First-principles data

Crystal, Space group, System, Method, Result
MgZn6Te7, "R3m, No. 160", -, DFT-PBEsol, lattice constant a 4.318 Å; lattice constant c 74.44 Å
CrPt6Sb, "P4/mmm, No. 123", -, DFT-r2SCAN, lattice constant a 3.962 Å; lattice constant c 8.019 Å
Na2ThF6, "P-31m, No. 162", -, DFT-HSE06, lattice constant a 5.633 Å; lattice constant c 5.216 Å; density 4.541 g/cm³; mean distance to the nearest neighbour 2.254 Å; shortest distance between two atoms 2.239 Å
TiRuFeGe, "F-43m, No. 216", "Si substituting for Ge (SiGe), 1 in every 8 substituted", DFT-r2SCAN, lattice constant a 5.896 Å; mean distance from the doped site to its 8 nearest neighbours 2.525 Å; change in volume per atom -0.536 %